Calculated properties

rutile cell of 8 TiO2 formula units in which 2 Sc and 2 Sb occupy Ti sites, lowest arrangement found, stress-free, space group C2/m, the ideal rutile cell's axes a ≤ b; GGA-PBEsol (remark: the same calculation in r2SCAN+rVV10 missed its lab check; undoped rutile TiO2 comes out much too soft); soft phonon frequency for polarization along a: 110 cm^-1; frequency of the soft mode polarized along b: 110 cm^-1; soft-mode frequency along the c axis: 300 cm^-1; relative contribution of the soft mode to the lattice dielectric constant along a: 0.12; fractional soft-mode contribution to ε_ion along b: 0.12; soft-mode share of the c-axis lattice permittivity: 0.10